First-principles data

Formula & System & Method & Remark & Result \\
\hline
pristine W(110) & N atom (in C4H12N2Ti; bonded to 2 C and Ti) of the adsorbed product of the step Ti(NMe2)3* → Ti(NMe2)2* + NMe2* (earlier: Ti(NMe2)4 dissociates at its bond to NMe2), at a coverage of 0.88/nm² & r2SCAN ΔSCF on r2SCAN+rVV10 geometries & not checked against measurements; the product may have lower forms & initial-state part of the N 1s shift (relative to N bonded to 2 C and Ti in gaseous Ti(NMe2)4, after adding the adsorbate-free surface's work function) 1.59 eV \\
H-covered Ru(0001) (θ = 1 ML, fcc sites) & N atom (in C16H41HfN4, which has no bond to the surface; bonded to 2 C and Hf; one of 3 alike) of reacted Hf(NEt2)4 (turned into C16H41HfN4 (with H from the slab, with no bond to the surface)), at a coverage of 0.63/nm² & r2SCAN ΔSCF on r2SCAN+rVV10 geometries & not checked against measurements; other products may be lower & initial-state part of the N 1s shift (relative to N bonded to 2 C and Hf in gaseous Hf(NEt2)4, after adding the adsorbate-free surface's work function) 2.24 eV \\
OH- and H-passivated Ge(100)-2×1 (one of each per dimer, OH lining one side of the row and H the other) & N atom (in N2, which has no bond to the surface; bonded to N; accepting an H bond from O; one of 2 alike) of reacted N2O (split into N2 (with no bond to the surface) and O (on Ge)), at a coverage of 0.78/nm² & r2SCAN ΔSCF on r2SCAN+rVV10 geometries & not checked against measurements; other products may be lower & initial-state part of the N 1s XPS chemical shift relative to nitrogen bonded to one neighboring nitrogen in N₂O vapor 0.35 eV \\
SiO2 on GaN(1-100) & N atom (bonded to 4 Ga at 1.95 to 1.97 Å; 3.2 Å from the defect's centre; 3.5 Å into the GaN from the interface) at an N vacancy (charge 0; spin moment 1 μB; 4.4 Å into the GaN from the interface) in a stack & PBEsol ΔSCF on HSE06 geometries & atoms' shifts narrowly missed their lab check; one small model of the interface & N 1s chemical shift due to initial-state effects, relative to the same atom in the defect-free system -0.03 eV; screening part of the defect-induced N 1s core-level shift (same atom, with vs. without the defect) -0.15 eV \\
bare β-Si3N4(0001) & N atom (bonded to N and O) of intact adsorbed N2O, coverage 0.67 per nm² & r2SCAN ΔSCF on r2SCAN+rVV10 geometries & its lab check passed, but had no case like this; the surface is metastable, as it has a lower form & N 1s initial-state shift vs. the substrate line 4.19 eV \\
distorted cubic TaN(100) without adsorbates & N atom (in C6H18N3Sn; bonded to 2 C and Sn) of reacted Sn(NMe2)4 (split into C6H18N3Sn (on Ta) and C2H6N (on Ta)), at a coverage of 0.65/nm² & r2SCAN ΔSCF on r2SCAN+rVV10 geometries & not checked against measurements; the thin slab distorts; the surface is metastable, as it has a lower form; the slab is probably too thin, so it may be 0.4 eV off; other products may be lower & N 1s initial-state CLS (vs. N bonded to 2 C and Sn in gas-phase TDMASn, adsorbate-free surface work function added) 0.26 eV \\
bare TiN(100) & N atom (in C3H8N; bonded to 2 C, and to Ti of the surface) of the adsorbed product of the step Zr(NEtMe)4 → Zr(NEtMe)3* + NEtMe*, coverage 0.86 per nm² & r2SCAN ΔSCF on r2SCAN+rVV10 geometries & not checked against measurements; the product may have lower forms & initial-state part of the N 1s shift (relative to N bonded to 2 C and Zr in gaseous Zr(NEtMe)4, after adding the adsorbate-free surface's work function) -0.09 eV \\